r²SCAN run on Ca-doped wurtzite ZnO with Ca on 4.17% of cation sites, stress-free, single Zn46Ca2O48 special quasirandom structure, lowest-barrier path found without constraints for polarization reversal in 48 formula units (remark: not checked against measurements) finished: ΔEsw (switching barrier) = 55.8 meV per formula unit
PBEsol run on polar orthorhombic (Pca21) Hf0.5Zr0.5O2, (111) film at 0% biaxial strain, one quasi-random Hf16Zr16O64 cell, lowest unconstrained path found for polarization reversal in 32 formula units (remark: not checked against measurements) finished: ΔEsw (switching barrier) = 57.2 meV per formula unit
LDA run on polar orthorhombic (Pca21) HfO2, (101) film at +2% biaxial strain, uniform polarization reversal with the polar and spacer layers swapping roles (remark: not checked against measurements; another path to the same state is lower) finished: ΔEsw (switching barrier) = 113.6 meV per formula unit
LDA run on Gd-doped wurtzite AlN with Gd on 16.7% of cation sites, (0001) film under 0% biaxial strain, one quasirandom Al40Gd8N48 supercell, lowest of the unconstrained polarization-reversal paths found, 48 f.u. reversed (remark: not checked against measurements) finished: ΔEsw (switching barrier) = 66.3 meV per formula unit
r²SCAN+rVV10 run on Gd-doped polar orthorhombic ZrO2 (Pca2₁) with Gd on 6.25% of cation sites and charge-compensating vacancies on 1.56% of O sites, (001) film, +2% biaxial strain, Zr30Gd2O63 SQS cell, homogeneous polarization switching via the tetragonal phase (remark: not checked against measurements; the tetragonal structure is no minimum here, so the path may pass by others) finished: ΔEsw (switching barrier) = 25.5 meV per formula unit, relative energy of the reversed state (initial state = 0, dopants not redistributed) = 12.7 meV per formula unit, Psp (half the switching charge along c) = 41.1 μC/cm2
PBEsol run on polar orthorhombic (Pca21) Hf0.5Zr0.5O2 with Sr on 6.25% of the cation sites and compensating vacancies on 3.12% of the O sites, stress-free, one quasi-random Hf15Zr15Sr2O62 cell, uniform polarization reversal with oxygen crossing the cation planes, through Pbcm (remark: not checked against measurements) finished: ΔEsw (switching barrier) = 131.1 meV per formula unit, relative energy of the reversed state (initial state = 0, dopants not redistributed) = 0.6 meV per formula unit, Psp (half the switching charge along c) = 62.5 μC/cm2
LDA run on wurtzite ZnO doped with Mg (25% of all cation sites), with the dopants filling adjacent c-planes in sequence, no applied stress, Zn36Mg12O48 supercell, polarity inversion in 48 f.u. via the lowest-energy unconstrained route found (remark: not checked against measurements) finished: ΔEsw (switching barrier) = 61.4 meV per formula unit
HSE06 on r²SCAN+rVV10 geometries run on polar orthorhombic (Pca21) ZrO2 with Cr on 12.5% of the cation sites and compensating vacancies on 3.12% of the O sites, stress-free, one quasi-random Zr28Cr4O62 cell, uniform polarization reversal through the tetragonal structure (remark: not checked against measurements; the tetragonal structure is distorted) finished: ΔEsw (switching barrier) = 81.0 meV per formula unit
LDA run on polar orthorhombic (Pca21) Hf0.5Zr0.5O2 with Gd on 6.25% of the cation sites and compensating vacancies on 1.56% of the O sites, stress-free, one quasi-random Hf15Zr15Gd2O63 cell, uniform polarization reversal with oxygen crossing the cation planes, through Pbcm (remark: not checked against measurements) finished: ΔEsw (switching barrier) = 142.1 meV per formula unit, relative energy of the reversed state (initial state = 0, dopants not redistributed) = 3.4 meV per formula unit, Psp (half the switching charge along c) = 66.1 μC/cm2
LDA run on Pca2₁ ZrO2 with 3.12% Ti on the cation sites, σ = 0, Zr31TiO64 SQS (one configuration), homogeneous P reversal through P4_2/nmc (remark: not checked against measurements) finished: ΔEsw (switching barrier) = 36.8 meV per formula unit, relative energy of the reversed state (initial state = 0, dopants not redistributed) = 0.1 meV per formula unit, Psp (half the switching charge along c) = 56.6 μC/cm2
r²SCAN+rVV10 run on Sc-doped wurtzite GaN with Sc on 50% of cation sites, (0001) film under 0% biaxial strain, one quasirandom Ga24Sc24N48 supercell, lowest of the unconstrained polarization-reversal paths found, 48 f.u. reversed (remark: not checked against measurements) finished: ΔEsw (switching barrier) = 64.7 meV per formula unit
PBEsol run on wurtzite Al0.75Sc0.25N with 2.08% Mg on the cation sublattice and 2.08% O on the anion sublattice, stress-free, single Al35Sc12MgN47O special quasirandom structure, lowest-barrier path found without constraints for polarization reversal in 48 formula units (remark: not checked against measurements) finished: ΔEsw (switching barrier) = 71.5 meV per formula unit
LDA run on polar orthorhombic (Pca21) HfO2 with Sc on 3.12% of the cation sites and Ta on 3.12% of the cation sites, stress-free, single Hf30ScTaO64 special quasirandom structure, lowest-barrier path found without constraints for polarization reversal in 32 formula units (remark: not checked against measurements) finished: ΔEsw (switching barrier) = 57.5 meV per formula unit
PBEsol run on Er-doped polar orthorhombic Hf0.5Zr0.5O2 (Pca2₁) with Er on 6.25% of cation sites and charge-compensating vacancies on 1.56% of O sites, σ = 0, Hf15Zr15Er2O63 SQS (one configuration), homogeneous P reversal through P4_2/nmc (remark: not checked against measurements) finished: ΔEsw (switching barrier) = 43.7 meV per formula unit, relative energy of the reversed state (initial state = 0, dopants not redistributed) = 13.4 meV per formula unit, Psp (half the switching charge along c) = 49.6 μC/cm2
r²SCAN+rVV10 run on Ga-doped wurtzite AlN with Ga on 8.33% of cation sites, unstressed, one Al44Ga4N48 SQS, uniform polarity inversion across the flat-layer hexagonal state (remark: not checked against measurements) finished: ΔEsw (switching barrier) = 256.7 meV per formula unit, relative energy of the reversed state (initial state = 0, dopants not redistributed) = 0.0 meV per formula unit
r²SCAN run on Mo-substituted orthorhombic Pca2_1 Hf0.5Zr0.5O2 (Mo on 12.5% of cation sites) compensated by vacancies on 6.25% of cation sites, σ = 0, Zr14Hf12Mo4O64 SQS (one configuration), homogeneous P reversal through P4_2/nmc (remark: not checked against measurements; the tetragonal structure is distorted) finished: ΔEsw (switching barrier) = 73.6 meV per formula unit, relative energy of the reversed state (initial state = 0, dopants not redistributed) = 27.2 meV per formula unit, Psp (half the switching charge along c) = 31.1 μC/cm2
PBEsol run on Pca2₁ ZrO2 with 3.12% Te on the cation sites, zero stress, single Zr31TeO64 SQS cell, homogeneous polarization switching with polar and spacer layers interchanged (remark: not checked against measurements; another path to the same state is lower) finished: ΔEsw (switching barrier) = 109.3 meV per formula unit
LDA run on wurtzite AlN co-doped with Zn (25% of cation sites) and Zr (25% of cation sites), stress-free, single Al24Zn12Zr12N48 special quasirandom structure, lowest-barrier path found without constraints for polarization reversal in 48 formula units (remark: not checked against measurements) finished: ΔEsw (switching barrier) = 59.9 meV per formula unit
r²SCAN run on wurtzite ZnO with Cd on 50% of the cation sites, stress-free, one quasi-random Zn24Cd24O48 cell, uniform polarization reversal through the layered hexagonal structure (remark: not checked against measurements) finished: ΔEsw (switching barrier) = 68.1 meV per formula unit, relative energy of the reversed state (initial state = 0, dopants not redistributed) = 0.5 meV per formula unit, Psp (half the switching charge along c) = 72.5 μC/cm2
HSE06 on r²SCAN+rVV10 geometries run on Gd,Si-codoped polar orthorhombic (Pca2_1) Hf0.5Zr0.5O2 with Gd on 6.25% and Si on 3.12% of the cation sites and compensating vacancies on 1.56% of the O sites, zero stress, single Zr15Hf14Gd2SiO63 SQS cell, homogeneous polarization switching with polar and spacer layers interchanged (remark: not checked against measurements; includes an atom's hop to another site) finished: ΔEsw (switching barrier) = 29.8 meV per formula unit
HSE06 on r²SCAN+rVV10 geometries run on Lu-doped wurtzite AlN with Lu on 33.3% of cation sites, (0001) thin film, in-plane biaxial strain +2%, one Al32Lu16N48 quasirandom supercell, homogeneous ferroelectric switching along the path through the planar h-BN-like configuration (remark: not checked against measurements) finished: ΔEsw (switching barrier) = 219.1 meV per formula unit
LDA run on wurtzite GaN co-doped with Mg (33.3% of cation sites) and Ta (16.7% of cation sites), stress-free, single Ga24Mg16Ta8N48 special quasirandom structure, lowest-barrier path found without constraints for polarization reversal in 48 formula units (remark: not checked against measurements) finished: ΔEsw (switching barrier) = 48.9 meV per formula unit
HSE06 on r²SCAN+rVV10 geometries run on wurtzite GaN doped with Ge (12.5% of cation sites), charge-compensated by cation vacancies (4.17% of cation sites), unstressed, one Ga40Ge6N48 SQS, uniform polarity inversion across the flat-layer hexagonal state (remark: not checked against measurements) finished: ΔEsw (switching barrier) = 425.5 meV per formula unit
LDA run on Ga-doped wurtzite Al0.67Sc0.33N with Ga on 8.33% of cation sites, (0001) film under +1% biaxial strain, one quasirandom Al28Sc16Ga4N48 supercell, lowest of the unconstrained polarization-reversal paths found, 48 f.u. reversed (remark: not checked against measurements) finished: ΔEsw (switching barrier) = 56.8 meV per formula unit